DFT results

Within r2SCAN molecular dynamics, the recoil ejection of SiCl from the surface of (2×1)-reconstructed Si(100) surface with each dimer bearing one H and one OH, the latter always on the same side of the row, and then 0.8 × 10¹⁴ cm⁻² of Cl put in place of OH (single trajectory, recoil energy 10.16 eV, whole SiCl group kicked along the outward surface normal, 3 Si–Si bonds to the surface, group's Si atom 2.10 Å below the topmost atom, 1.18 nm² cell, 0 K) is found to have a potential energy change ΔV at 112.3 fs along the trajectory of 7.73 eV and a potential energy change ΔV at 146.8 fs along the trajectory of 8.00 eV.

Within r2SCAN molecular dynamics, one impact of a neutral 25 eV Kr atom on Mo(110) + 0.5 ML O (3-fold hollow, 2×1) (along the surface normal, aiming point 0.1 Å from the uppermost Mo atom, trajectory missing O 1.1 Å above the top by 1.77 Å and O 1.1 Å above the top by 1.78 Å, 0 K slab, depth d > 0 below the host's highest atom, d < 0 above it) (remark: one trajectory, not a mean) is found to have a potential energy change ΔV at 1.3 fs along the trajectory of -0.04 eV, a potential energy change ΔV at 9.8 fs along the trajectory of 0.02 eV, a potential energy change ΔV at 18.4 fs along the trajectory of 0.66 eV, a potential energy change ΔV at 27.3 fs along the trajectory of 3.07 eV, a potential energy change ΔV at 37.4 fs along the trajectory of 12.38 eV and a potential energy change ΔV at 40 fs along the trajectory of 14.78 eV.

One impact of a neutral 25 eV H atom on bare TiN(100) (incident along the normal, on a line that passes 1.08 Å from N at the top and 1.12 Å from Ti 0.2 Å below the top, slab at 0 K, depths below the host's highest atom, negative above it) was studied in r2SCAN molecular dynamics (remark: the total energy wasn't well conserved; one trajectory, not a mean; leaves out the loss to the electrons, which may be larger), where its potential energy change ΔV at 5.7 fs along the trajectory equals 1.52 eV, its potential energy change ΔV at 6.8 fs along the trajectory equals 9.50 eV, its potential energy change ΔV at 19.5 fs along the trajectory equals 6.83 eV, its potential energy change ΔV at 25.6 fs along the trajectory equals 19.35 eV, its potential energy change ΔV at 33.3 fs along the trajectory equals 6.04 eV and its potential energy change ΔV at 49.1 fs along the trajectory equals 11.46 eV.

One impact of a neutral 25 eV Ar atom on β-Si3N4(0001) with 6.0 nm⁻² surface Si–H species and 6.0 nm⁻² NH (incidence: normal, impact parameters: 0.10 Å (H, 0.6 Å above origin) and 0.53 Å (N, 0.2 Å below origin), slab temperature: 0 K, depth origin: topmost host atom, positive downward) was studied in r2SCAN molecular dynamics (remark: one trajectory, not a mean), where its potential energy change ΔV at 1.2 fs along the trajectory equals -0.03 eV, its potential energy change ΔV at 7.1 fs along the trajectory equals 0.04 eV, its potential energy change ΔV at 13 fs along the trajectory equals 0.97 eV, its potential energy change ΔV at 19.8 fs along the trajectory equals 5.38 eV, its potential energy change ΔV at 26.2 fs along the trajectory equals 10.50 eV and its potential energy change ΔV at 28.6 fs along the trajectory equals 11.09 eV.

Within r2SCAN molecular dynamics, the recoil ejection of HfBr2 from the surface of initially bare monoclinic HfO2(-111), then modified (O replaced by 2 Br: 3.1 per nm²) (kick along the outward normal to the group HfBr2 as a whole with ligands that it shared with its neighbours, which has 4 Hf-O and 3 Br-Hf bonds to the surface and whose Hf lies 2.50 Å below the highest atom, 1.31 nm² cell at 0 K, one trajectory after a recoil of 30.62 eV) is found to have a potential energy change ΔV at 13.89 fs along the trajectory of 2.35 eV, a potential energy change ΔV at 25.18 fs along the trajectory of 4.97 eV, a potential energy change ΔV at 39.43 fs along the trajectory of 7.76 eV, a potential energy change ΔV at 54.51 fs along the trajectory of 10.06 eV, a potential energy change ΔV at 70.46 fs along the trajectory of 12.46 eV and a potential energy change ΔV at 90.18 fs along the trajectory of 15.21 eV.

Within r2SCAN molecular dynamics, the recoil ejection of MoCl5 from the surface of 1L MoS2 + 8.6 Cl nm⁻² (recoil: 1.24 eV to whole MoCl5, direction: outward normal, surface attachment: 1 Mo-S bond, depth of group's Mo below highest atom: 1.66 Å, cell: 1.40 nm², temperature: 0 K, one trajectory) is found to have a potential energy change ΔV at 810.12 fs along the trajectory of 0.82 eV and a potential energy change ΔV at 958.75 fs along the trajectory of 0.86 eV.

One impact of a neutral 25 eV H atom on amorphous SiO2 with 4.1 Si-CH3 per nm² (incident along the normal, on a line that passes 0.98 Å from H 1.2 Å above the top and 1.54 Å from H 1.4 Å above the top, slab at 0 K, depths below the host's highest atom, negative above it) was studied in r2SCAN molecular dynamics (remark: one trajectory, not a mean; a learned potential made the glass), where its potential energy change ΔV at 24.1 fs along the trajectory equals 0.56 eV and its potential energy change ΔV at 64.6 fs along the trajectory equals 0.21 eV.

Within r2SCAN molecular dynamics, the recoil ejection of H from the surface of Si0.5Ge0.5(100)-(2×1):H surface (initially one H per dimer atom) with HF added at a coverage of 2.4 nm⁻² (3.349 eV primary knock-on atom H, 1.66 Å deeper than the outermost atom, 1 H–Ge bond to the slab, directed along the normal toward vacuum, 1.22 nm² cell, 0 K, one simulation) is found to have a potential energy change ΔV at 2.25 fs along the trajectory of 1.03 eV, a potential energy change ΔV at 5.24 fs along the trajectory of 2.31 eV, a potential energy change ΔV at 9.71 fs along the trajectory of 2.84 eV, a potential energy change ΔV at 16.05 fs along the trajectory of 3.06 eV and a potential energy change ΔV at 24.2 fs along the trajectory of 3.14 eV.

The recoil ejection of H2O from the surface of reconstructed a-Al2O3 surface with OH, further modified with 5.4 HF per nm² (H2O given 1.136 eV along the outward surface normal as one unit, without covalent bonds to the substrate, O 0.96 Å beneath the top atom, 1.11 nm² cell, T = 0 K, one MD run) was studied in r2SCAN molecular dynamics (remark: may be off, as the trajectory didn't conserve energy well; a learned potential made the glass), where its potential energy change ΔV at 16.3 fs along the trajectory equals 0.24 eV, its potential energy change ΔV at 32.8 fs along the trajectory equals 0.44 eV, its potential energy change ΔV at 52.3 fs along the trajectory equals 0.58 eV, its potential energy change ΔV at 74.8 fs along the trajectory equals 0.67 eV, its potential energy change ΔV at 98.8 fs along the trajectory equals 0.77 eV and its potential energy change ΔV at 125.8 fs along the trajectory equals 0.85 eV.

Within r2SCAN molecular dynamics, the recoil ejection of Ga from the surface of bare GaSb(110) (kick along the outward normal to the Ga atom, which has 3 Ga-Sb bonds to the surface and lies 0.77 Å below the highest atom, 1.58 nm² cell at 0 K, one trajectory after a recoil of 5.505 eV) is found to have a potential energy change ΔV at 121.84 fs along the trajectory of 3.50 eV, a potential energy change ΔV at 143.61 fs along the trajectory of 3.90 eV, a potential energy change ΔV at 173.87 fs along the trajectory of 4.29 eV and a potential energy change ΔV at 208.25 fs along the trajectory of 4.50 eV.

The recoil ejection of S from the surface of S/Cu(111) at a coverage of 13.7 atoms/nm² (7.492 eV primary knock-on atom S in the topmost position, 4 S–Cu bonds to the slab, directed along the normal toward vacuum, 0.66 nm² cell, 0 K, one simulation) was studied in r2SCAN molecular dynamics, where its potential energy change ΔV at 127.1 fs along the trajectory equals 6.18 eV.

Within r2SCAN molecular dynamics, the recoil ejection of Ga from the surface of β-Ga2O3(010) (clean, reconstructed surface) (single recoil event of 14.6 eV, Ga knocked outward at 0° to the surface normal, starting 0.29 Å below the highest atom, 4 Ga-O bonds to the substrate, 1.37 nm² supercell at 0 K) is found to have a potential energy change ΔV at 8.51 fs along the trajectory of 1.55 eV, a potential energy change ΔV at 18 fs along the trajectory of 4.22 eV, a potential energy change ΔV at 26.99 fs along the trajectory of 5.79 eV, a potential energy change ΔV at 38.98 fs along the trajectory of 7.10 eV, a potential energy change ΔV at 51.81 fs along the trajectory of 7.91 eV and a potential energy change ΔV at 63.22 fs along the trajectory of 8.50 eV.

The recoil ejection of W from the surface of H/W(110) at a coverage of 1.2 atoms/nm² (outward kick perpendicular to the surface on the W atom (10 W-W plus 1 W-H surface bonds, 1.10 Å below the top atom), 0.85 nm² supercell at 0 K, one trajectory after 11.1 eV recoil) was studied in r2SCAN molecular dynamics, where its potential energy change ΔV at 164.27 fs along the trajectory equals 9.59 eV, its potential energy change ΔV at 211.48 fs along the trajectory equals 9.75 eV and its potential energy change ΔV at 267.52 fs along the trajectory equals 10.05 eV.

Within r2SCAN molecular dynamics, the recoil ejection of ZnF from the surface of (10-10) surface of wurtzite ZnO, originally clean, then F-substituted (O replaced by 2 F, 4.5 per nm²) (ZnF (bridging ligands included) given a 7.219 eV kick normal to and out of the surface, 1 Zn-O, 4 Zn-F and 1 F-Zn bonds to the surface, Zn lying 0.88 Å below the top atom, 1.34 nm² lateral cell, 0 K, one MD run) (remark: may be off, as the trajectory didn't conserve energy well) is found to have a potential energy change ΔV at 14.16 fs along the trajectory of 0.73 eV, a potential energy change ΔV at 27.95 fs along the trajectory of 1.31 eV, a potential energy change ΔV at 42.36 fs along the trajectory of 2.08 eV, a potential energy change ΔV at 58.47 fs along the trajectory of 2.92 eV, a potential energy change ΔV at 79.42 fs along the trajectory of 3.78 eV and a potential energy change ΔV at 100.42 fs along the trajectory of 4.00 eV.

Within r2SCAN molecular dynamics, the recoil ejection of GeO from the surface of (100) germanium substrate, originally bare with buckled dimers in a p(2×2) pattern, that has taken up 18.8 × 10¹⁴ O atoms cm⁻² (outward normal recoil on the GeO moiety as a whole, bridging ligands shared with neighbours included, surface coordination 3 Ge-O/1 O-Ge, Ge 1.11 Å down from the highest atom, 1.28 nm² surface cell, 0 K, 18.21 eV, one trajectory) is found to have a potential energy change ΔV at 8.5 fs along the trajectory of 1.84 eV, a potential energy change ΔV at 17.42 fs along the trajectory of 4.44 eV, a potential energy change ΔV at 27.17 fs along the trajectory of 6.76 eV, a potential energy change ΔV at 38.78 fs along the trajectory of 9.17 eV, a potential energy change ΔV at 52.98 fs along the trajectory of 10.76 eV and a potential energy change ΔV at 73.33 fs along the trajectory of 11.79 eV.

Within r2SCAN molecular dynamics, the recoil ejection of Cl from the surface of Cl/Al(110) at a coverage of 4.4 atoms/nm² (single trajectory, topmost Cl bonded to 1 surface Al atom and given 4.973 eV of kinetic energy along the outward normal, 0.90 nm² supercell, T = 0 K) is found to have a potential energy change ΔV at 116.24 fs along the trajectory of 4.20 eV.